Simulation summary

(2×1) Si(100) dimer surface with NH2–dimer–H units, NH2 consistently on the same side of the row, recoil ejection of H from the surface, outward normal impulse on the hydrogen atom, bound to 1 surface silicon atom and recessed 0.89 Å from the highest atom, 1.18 nm² simulation cell at 0 K by HSE06 on r2SCAN geometries (remark: the same calculation in r2SCAN missed its lab check on differences between elements' cohesive energies) => rigid dissociation energy for loss of neutral H (no atoms relaxed) 3.48 eV
reconstructed amorphous SiO2 surface with free OH, with 0.7 HF/nm² added, recoil ejection of F from the surface, outermost F atom with 1 F-Si bond to the surface, recoil along the outward surface normal, 1.45 nm² cell, 0 K by PBEsol on r2SCAN geometries (remark: not checked against measurements; a learned potential made the glass) => rigid dissociation energy for loss of neutral F (no atoms relaxed) 7.39 eV
chlorinated α-Al2O3(0001), with 5.1 terminal Cl and 5.1 bridging OH per nm², recoil ejection of OH from the surface, center-of-mass impulse on OH along the outward normal, with its O atom 2.63 Å below the highest atom and 3 O-Al bonds to the substrate, cell area 1.37 nm², T = 0 K by PBEsol on r2SCAN geometries (remark: not checked against measurements) => frozen-fragment dissociation energy for loss of neutral OH 7.10 eV
AlN(10-10) with one NH2 on each top Al and one H on each top N, recoil ejection of NH2 from the surface, 0.93 nm² cell, 0 K, initial velocity along the outward normal given to the whole NH2 unit, which is anchored by 1 N-Al bond and whose N sits 0.77 Å below the top atom by PBEsol on r2SCAN geometries (remark: not checked against measurements) => frozen-fragment dissociation energy for loss of neutral NH2 4.96 eV